Relaxed structures from a DFT study of these cases:
- solid Na(C10H20O5)(hfac) (C10H20O5 has SMILES C1COCCOCCOCCOCCO1); molecular crystal, an ordered model of a disordered crystal
- gaseous Na(C10H20O5)(hfac) (C10H20O5 has SMILES C1COCCOCCOCCOCCO1); an ordered model of a disordered crystal

They can include metastable forms, forms that only their symmetry keeps from distorting, and reference structures, such as a clean host or a free molecule. Many lattices were held, and may come from another functional.

The crystal (NaC15H21O7F6), relaxed in rev-vdW-DF2 with the lattice free:
{"group": "P-1", "cell": {"a": 8.341, "b": 8.951, "c": 13.214, "alpha": 90.17, "beta": 106.28, "gamma": 95.09}, "sites": [["C", "2i", 0.0166, 0.8331, 0.268], ["C", "2i", 0.0225, 0.7479, 0.8743], ["C", "2i", 0.0272, 0.8439, 0.3839], ["C", "2i", 0.0481, 0.2992, 0.4792], ["C", "2i", 0.1391, 0.6973, 0.8102], ["C", "2i", 0.18, 0.2395, 0.8978], ["C", "2i", 0.2167, 0.2516, 0.4761], ["C", "2i", 0.2535, 0.8108, 0.7906], ["C", "2i", 0.3224, 0.5652, 0.1676], ["C", "2i", 0.3661, 0.2556, 0.9517], ["C", "2i", 0.3717, 0.7845, 0.736], ["C", "2i", 0.3721, 0.5912, 0.3548], ["C", "2i", 0.3785, 0.637, 0.0785], ["C", "2i", 0.4825, 0.9288, 0.7237], ["C", "2i", 0.4875, 0.6808, 0.4478], ["F", "2i", 0.0006, 0.6426, 0.9447], ["F", "2i", 0.0793, 0.8799, 0.931], ["F", "2i", 0.1337, 0.2321, 0.1909], ["F", "2i", 0.386, 0.0415, 0.6814], ["F", "2i", 0.4133, 0.018, 0.1808], ["F", "2i", 0.4189, 0.0939, 0.3401], ["H", "2i", 0.0368, 0.4151, 0.4523], ["H", "2i", 0.0517, 0.0689, 0.603], ["H", "2i", 0.0546, 0.7741, 0.5746], ["H", "2i", 0.0747, 0.9383, 0.2441], ["H", "2i", 0.0851, 0.7394, 0.2524], ["H", "2i", 0.117, 0.1553, 0.9384], ["H", "2i", 0.1258, 0.3476, 0.8992], ["H", "2i", 0.159, 0.8762, 0.4303], ["H", "2i", 0.1849, 0.5654, 0.1512], ["H", "2i", 0.2252, 0.2577, 0.3941], ["H", "2i", 0.2333, 0.1348, 0.5018], ["H", "2i", 0.2396, 0.6001, 0.3527], ["H", "2i", 0.2509, 0.9252, 0.8184], ["H", "2i", 0.315, 0.5758, 0.003], ["H", "2i", 0.3474, 0.7549, 0.0719], ["H", "2i", 0.3539, 0.4474, 0.1768], ["H", "2i", 0.3897, 0.2884, 0.036], ["H", "2i", 0.395, 0.4715, 0.3602], ["H", "2i", 0.4193, 0.1472, 0.948], ["H", "2i", 0.4543, 0.6511, 0.5209], ["H", "2i", 0.4768, 0.8022, 0.4354], ["Na", "2i", 0.2899, 0.412, 0.7151], ["O", "2i", 0.0294, 0.2996, 0.5843], ["O", "2i", 0.1142, 0.5614, 0.7815], ["O", "2i", 0.1567, 0.1924, 0.7902], ["O", "2i", 0.3437, 0.3519, 0.5452], ["O", "2i", 0.3992, 0.6641, 0.6981], ["O", "2i", 0.4078, 0.6507, 0.262], ["O", "2i", 0.4433, 0.3663, 0.8981]]}

A free molecule (15 C, 6 F, 21 H, 1 Na and 7 O atoms), relaxed in rev-vdW-DF2:
50
pbc="F F F"
H 3.834 0.022 2.477
H -0.462 -3.347 -2.726
H 0.935 -2.533 -1.921
H 0.236 -3 0.304
H -1.11 -4.005 -0.355
H 0.3 -1.559 -4.195
H -1.265 -1.052 -3.467
H -2.779 -2.465 0.671
H -1.707 -3.222 1.901
H 1.213 1.672 -3.18
H 0.284 0.887 -4.496
H -2.273 -0.835 3.292
H -3.306 -0.695 1.826
H -0.963 2.815 -3.536
H -1.851 1.295 -3.19
H -2.722 1.542 2.748
H -0.969 1.195 2.517
H -2.839 2.475 -1.397
H -1.769 3.92 -1.303
H -0.815 2.977 0.867
H -2.578 3.354 0.951
F 1.452 2.408 3.835
F 2.619 3.487 2.318
F 3.61 2.042 3.64
F 4.759 -2.049 1.897
F 3.108 -3.367 1.294
F 4.335 -2.373 -0.233
O 1.076 1.423 1.231
O 1.809 -1.186 0.119
C 2.968 0.058 1.822
C 2.118 1.177 1.89
C 2.739 -1.022 0.946
O -0.942 -2.07 -1.141
O 0.451 -0.139 -2.673
O -1.323 -1.208 1.461
O -0.799 2.088 -1.578
O -2.086 1.326 0.761
C 2.47 2.274 2.925
C 3.75 -2.196 0.988
C -0.111 -2.407 -2.255
C -0.813 -2.984 -0.043
C -0.202 -1.274 -3.25
C -1.74 -2.511 1.052
C 0.313 1.08 -3.408
C -2.295 -0.503 2.235
C -0.918 1.857 -2.979
C -1.986 0.974 2.145
C -1.869 2.854 -1.019
C -1.814 2.702 0.483
Na -0.073 0.099 -0.251

A free molecule (15 C, 6 F, 21 H, 1 Na and 7 O atoms), relaxed in rev-vdW-DF2:
50
pbc="F F F"
H 0.111 -4.543 -0.298
H 3.712 1.926 1.18
H 2.992 0.289 1.432
H 2.87 -0.27 -0.878
H 3.748 1.256 -1.27
H 2.42 1.995 3.244
H 1.52 2.924 1.994
H 1.776 2.079 -2.55
H 2.43 0.544 -3.225
H -0.761 0.584 3.712
H 0.119 2.09 4.128
H -0.255 0.218 -4.031
H -0.25 1.864 -3.304
H -2.141 2.588 3.214
H -0.89 3.206 2.087
H -2.506 0.822 -3.186
H -1.843 -0.538 -2.209
H -2.564 3.068 0.422
H -3.801 2.064 1.26
H -3.186 0.141 -0.301
H -3.858 1.584 -1.152
F -3.41 -3.583 0.225
F -2.124 -5.013 -0.834
F -2.879 -3.233 -1.878
F 3.471 -3.156 -0.564
F 3.109 -3.54 1.568
F 2.39 -4.964 0.06
O -1.459 -1.61 -0.072
O 1.411 -1.58 0.508
C 0.062 -3.474 -0.109
C -1.178 -2.823 -0.24
C 1.245 -2.797 0.249
O 2.071 1.457 -0.03
O 0.759 1.018 2.442
O 0.641 0.386 -2.143
O -1.818 1.44 1.491
O -1.783 1.331 -1.285
C -2.391 -3.683 -0.677
C 2.547 -3.634 0.328
C 2.766 1.35 1.216
C 2.749 0.803 -1.111
C 1.865 1.914 2.289
C 1.913 0.997 -2.355
C -0.288 1.487 3.295
C -0.358 0.784 -3.084
C -1.325 2.286 2.527
C -1.715 0.528 -2.468
C -2.849 2.033 0.695
C -3.006 1.201 -0.556
Na -0.061 0.182 0.245
